First-principles data

We ran DFT-PBEsol on NiSi (space group Pnma) (MnP-type structure, axes b < a < c, in uniaxial strain normal to (010), lateral lattice held) (remark: not checked against measurements; not well converged with the k-mesh, so an early peak may not be real; in r2SCAN an instability sets in before the peak) and found that its σ_ideal (uniaxial strain, first true-stress peak) is 36.6 GPa and its engineering tensile strain at peak stress is 31.5 %. When TaAl3 (space group I4/mmm) (D0₂₂ structure, uniaxial strain (not stress) normal to (110), lateral lattice constrained) is calculated with RPBE (remark: not checked against measurements), the σ_ideal (uniaxial strain, first true-stress peak) is 23.2 GPa and the engineering tensile strain at peak stress is 21 %. When CdTe (space group F-43m) (uniaxial deformation normal to the (110) planes, Poisson effect suppressed) is calculated with DFT-r2SCAN (remark: not checked against measurements; in r2SCAN an instability sets in before the peak), the σ_ideal (uniaxial strain, first true-stress peak) is 6.88 GPa, the engineering tensile strain at peak stress is 21 % and the ideal strength normalized by the longitudinal modulus is 0.109.